Simulation summary

Q: What does LDA give for Cu on the Mn site in MnHgSe₂ (space group Cm) (1 in 8) (remark: doubtful: the moment doesn't fit the electron count, so bands are partly filled on this k-mesh)?
A: The total magnetic moment per cell is 4.873 μ_B and the max. atomic spin moment m_s is 4.034 μ_B.

Task: estimate the PBEsol result for a neutral N-site vacancy (site 2 of 3) in Hf₂Ti₆CN₇ (space group I4/mmm) (32-atom cell).
Answer: electronic DOS in a window of about ±0.4 eV centered on the Fermi energy 0.379 states/eV per atom

Q: What does LDA give for the (11-20) surface of NaInSe2 (space group R-3m) (5.9 Å film) (remark: doubtful: it includes the strain energy of another functional's geometry)?
A: The γ_surf is 0.63 J m-2.

In experiments on TaN (phase not stated), the work function is 4.3 eV (film, approximate, gate metal).
Task: estimate the PBE result for the (101̄0) face of TaN (space group P6₃/mmc) (5.1 Å film).
Answer: work function φ 4.46 eV